First-principles data

Within GAM, a neutral missing Sr atom (site 2 of 2) in Sr₈Sb₅Te (space group I4̄) (supercell of 28 atoms) is found to have a density of states within about 0.4 eV of the Fermi energy of 0.674 states/eV per atom.
Within rVV10, a neutral missing Nb atom (site 1 of 2) in SnZrNb₂S₈ (space group P3m1) (supercell of 48 atoms) is found to have a density of states within about 0.4 eV of the Fermi energy of 0.304 states/eV per atom.
Within r²SCAN+SOC, Pd-site Nb in TiPdGe (space group P6̄2m) (11.1% Nb substitution) is found to have a density of states within about 0.4 eV of the Fermi energy of 0.559 states/eV per atom.
Within DFT-PBEsol, Y3Zn2Ga (space group P-3m1) is found to have a density of states within about 0.4 eV of the Fermi energy of 0.789 states/eV per atom.
TiCu₂Al (space group P6₃/mmc) was studied in HSE03, where its density of states within about 0.4 eV of the Fermi energy equals 0.354 states/eV per atom.
Within DFT (r2SCAN), LaAgSb₂ (space group P4/nmm) (remark: doubtful) is found to have a density of states within about 0.4 eV of the Fermi energy of 0.242 states/eV per atom.
A neutral O interstitial defect in ZrTi₄NbN₆ (space group P3m1) (supercell of 48 atoms) was studied in DFT-PBEsol, where its density of states within about 0.4 eV of the Fermi energy equals 0.372 states/eV per atom.
La₂Pt₃Al₄Sn (space group P4̄m2) was studied in optPBE-vdW, where its density of states within about 0.4 eV of the Fermi energy equals 0.595 states/eV per atom.
Within DFT-PBEsol, Mo-site vanadium in CrMoF₆ (space group R3̄) (1 of 4 replaced) is found to have a density of states within about 0.4 eV of the Fermi energy of 0.331 states/eV per atom, a spin polarization P close to the Fermi level of 99.99 %, a total spin moment ms of the cell of 23 Bohr magnetons and a maximum local spin moment of 2.694 Bohr magnetons.
Within vdW-DF-C09, O-site Cl (next to 4 La) in pyrochlore La₂Ir₂O₇ (1 of 28 replaced) is found to have a density of states within about 0.4 eV of the Fermi energy of 0.413 states/eV per atom.
Within r²SCAN+D3(BJ)-ATM+SOC, a neutral N vacancy (site 3 of 3) in ScHf4N5 (space group R-3m) (30-atom cell) is found to have a density of states within about 0.4 eV of the Fermi energy of 0.283 states/eV per atom.
Ta-site La in 1T-tantalum disulphide (1 of 9 replaced) was studied in rVV10, where its density of states within about 0.4 eV of the Fermi energy equals 0.491 states/eV per atom.
Within hybrid DFT (HSE06), a neutral O interstitial defect in AgGa₂Se₄ (space group P4̄2m) (supercell of 28 atoms) is found to have a density of states within about 0.4 eV of the Fermi energy of 0.267 states/eV per atom.
Within DFT-PBEsol, a neutral Fe-on-Si antisite in FeAlSi (space group I4mm) (supercell of 27 atoms) is found to have a density of states within about 0.4 eV of the Fermi energy of 0.350 states/eV per atom, a spin polarization P close to the Fermi level of -9.53 %, a total spin moment ms of the cell of 9.113 Bohr magnetons and a maximum local spin moment of 2.098 Bohr magnetons.
Within DFT (r2SCAN), Zr substituting for Al in θ-Al2Cu (space group I4/mcm) (6.25% Zr) is found to have a density of states within about 0.4 eV of the Fermi energy of 0.290 states/eV per atom.
Co₂Pd₃Ni₃ (space group Cm) was studied in DFT-PBEsol, where its density of states within about 0.4 eV of the Fermi energy equals 1.252 states/eV per atom, its spin polarization P close to the Fermi level equals -63.37 % and its maximum local spin moment equals 1.875 Bohr magnetons.